Computed values

| Formula | Symmetry | System | Functional | Remark | Formation energy from the elements [eV per atom] |
|---|---|---|---|---|---|
| Ag2MoBr6 | R-3, No. 148 | two-dimensional (2D) nanosheet, 1 layer | r²SCAN+rVV10 | - | -0.7 |
| IrAg2CuAl4 | P3m1 | - | HSE06 | doubtful: it includes the strain energy of another functional's geometry | -0.3 |